DFT results

* La2AuGe in P21/m, neutral Ar interstitial, 32-atom cell, from the pure elements: HSE (remark: doubtful: it includes the strain energy of another functional's geometry) ΔE_f 3.48 eV
* orthorhombic AgPd5Ca6 in Cmmm, neutral point defect V_Pd (site 3 of 3), vs. pure elements, 36 atoms/cell: HSE (remark: doubtful: it includes the strain energy of another functional's geometry) ΔE_f 1.46 eV
* Cs2NaVO4 in P21/m, neutral Cs-on-Na antisite, 32-atom cell, from the pure elements: HSE (remark: doubtful: it includes the strain energy of another functional's geometry) ΔE_f 1.07 eV
* RuIn2 in P4/mmm, neutral In-on-Ru antisite, 24-atom cell, In-rich: TPSS (remark: doubtful: it includes the strain energy of another functional's geometry) ΔE_f 2.00 eV
* tetragonal NiHf4Ge in I422, neutral point defect Hf_Ni, vs. pure elements, 24 atoms/cell: DFT-LDA (remark: doubtful: it includes the strain energy of another functional's geometry) ΔE_f 1.32 eV
* rhombohedral GaCuSi2O6 in R3, neutral point defect Cu_Si (site 1 of 2), vs. pure elements, 40 atoms/cell: PET-OMat-S (machine-learned potential) ΔE_f 4.28 eV
* tetragonal Ga4Ti2Ca in I4/mmm, neutral point defect Ga_i, vs. pure elements, 28 atoms/cell: SOGGA (remark: doubtful: it includes the strain energy of another functional's geometry) ΔE_f 2.11 eV
* Ga5NAs4 in Imm2, neutral Ga vacancy (next to 2 N), 30-atom cell, from the pure elements: HSE (remark: doubtful: it includes the strain energy of another functional's geometry) ΔE_f 2.83 eV
* Sr3Pd6Bi2Sb in P-3m1, neutral Sb-on-Bi antisite, 36-atom cell, from the pure elements: HSE (remark: doubtful: it includes the strain energy of another functional's geometry) ΔE_f -0.27 eV
* Ti2CSi in P63/mmc, neutral C-on-Si antisite, 32-atom cell, from the pure elements: r2SCAN+D3(BJ)-ATM ΔE_f 2.82 eV
* trigonal ordered Cd0.875Zn0.125S0.75Se0.25 in P3m1, neutral point defect V_Se (next to 4 Cd), vs. pure elements, 48 atoms/cell: PET-MAD-S 1.6 (machine-learned potential) ΔE_f 2.71 eV
* tetragonal Pd4Hf3Mg in P4/mmm, neutral point defect V_Hf (site 3 of 3), vs. pure elements, 32 atoms/cell: DFT-LDA (remark: doubtful: it includes the strain energy of another functional's geometry) ΔE_f 2.13 eV
* tetragonal Cu3CoTi4 in I4mm, neutral point defect V_Ti (site 2 of 3), vs. pure elements, 32 atoms/cell: GGA-PBEsol ΔE_f 2.50 eV
* trigonal Hf6O in P-31m, neutral point defect V_O, 28-site supercell, μ_Hf at the Hf-rich limit: MACE-MPA-0 (machine-learned potential) ΔE_f 0.16 eV
* tetragonal PtFeZr2Sb2 in I-42d, neutral point defect Fe_i, vs. pure elements, 24 atoms/cell: MACE-MPA-0 (machine-learned potential) ΔE_f 1.45 eV
* rhombohedral ordered CdS0.875Se0.125 in R3m, neutral point defect H_i, vs. pure elements, 48 atoms/cell: r²SCAN ΔE_f 1.98 eV